Simulation summary

H on hfac-precovered Rh(211) (2.2 hfac nm⁻²) (1.78 nm² cell, hfac: hexafluoroacetylacetonate) was studied in rev-vdW-DF2 (remark: this method missed its lab check on clean surfaces; the layer rearranges into a lower form than its reference; the search may have missed a lower arrangement of the layer), where its formation energy relative to H₂(g) equals -0.45 eV. adsorbed NH on θ-CuAl₂(101) with mixed Al/Cu termination was studied in optB88-vdW//rev-vdW-DF2 (remark: the same calculation in rev-vdW-DF2 missed its lab check), where its formation energy (reference species: NH₃(g), H₂(g)) equals -0.80 eV. NiCl on the Ni/Si-terminated (111) surface of NiSi at an initial N(CH₃)₂ coverage of 3.5 nm⁻² (in-plane cell area 1.16 nm²) was studied in optB88-vdW//rev-vdW-DF2 (remark: the same calculation in rev-vdW-DF2 missed its lab check on clean surfaces), where its formation energy relative to Ni(s), HCl(g) and H₂(g) equals -1.63 eV and its change in E_ads with respect to the pristine surface (positive = less strongly bound) equals 0.28 eV. Within RPBE//rev-vdW-DF2, NH₂NH on (0001)-oriented ruthenium with a preadsorbed MeCp density of 1.9 × 10¹⁴ cm⁻² (in-plane cell area 1.59 nm²) (remark: the same calculation in rev-vdW-DF2 missed its lab check on clean surfaces) is found to have a formation energy (reference species: NH₃(g), H₂(g)) of 1.61 eV. CH₂CH₂CO on the (100) surface of iridium was studied in r²SCAN+rVV10//rev-vdW-DF2 (remark: the same calculation in rev-vdW-DF2 missed its lab check), where its E_form (ref. CH₄(g), H₂O(g), H₂(g)) equals 2.24 eV.